1. initially clean Mo(211) after adsorption of 8.3 N atoms per nm², 0.97 nm² cell: r2SCAN+rVV10 (remark: a rebuilt layer, which a real surface needn't reach; from a provisional projection; r2SCAN+rVV10's magnetism here may be an artefact) mean ICOHP of the intact back bonds to Mo before the modification (surface Mo bonded to 2 N of the added atoms) -2.43 eV, mean ICOHP of the intact back bonds to Mo after the modification (surface Mo bonded to 2 N of the added atoms) -1.69 eV